Simulation summary

Q: What does DFT-r2SCAN give for the (1 1 0) surface plane of tetragonal Al1 Fe5 V4 in P4/mmm (4.0 Å slab) (remark: doubtful)?
A: The surface energy is 2.18 J/m².

Task: estimate the BEEF-vdW result for hexagonal Ba1 Rh3 Zn2 in P6/mmm.
Answer: density of states within about 0.4 eV of the Fermi level 1.188 states/eV per atom